Simulation summary

Task: estimate the DFT (PBEsol) result for a single Mo adatom at an A step (with a square microfacet) of Rh(111) (remark: the adatom is metastable, as it's lower once it enters or rearranges the surface).
Answer: nearest-neighbor Rh distance at the step foot 2.39 Å, Bader net atomic charge at the bottom of the step 0.79 e and unsigned Hirshfeld atomic spin moment at the foot of the step 0.00 μB

Task: estimate the HSE06 hybrid DFT result for polar orthorhombic Hf0.5Zr0.5O2 with Ce substituting for 9.38% of the cations (stress-free, Zr15Hf14Ce3O64 SQS supercell, one configuration) (remark: not checked against measurements).
Answer: average high-frequency dielectric constant ε∞ 4.66

Q: What does PBE0-D3(BJ)//ωB97X-D3(BJ) give for the gas-phase dissociative electron attachment e⁻ + RuCpMe → RuMe + Cp⁻ (remark: not checked against measurements)?
A: The thermodynamic threshold (T = 0 K) is 2.00 eV.

Task: estimate the optB88-vdW//rev-vdW-DF2 result for formation of cyclo[C(CH2CH3)CH2CHCHCHCH]* and H* from cyclo[C(CH2CH3)CH2CH2CHCHCH]* on the Ru(10-15) facet (remark: not checked against measurements).
Answer: ΔrE for separately adsorbed species -0.36 eV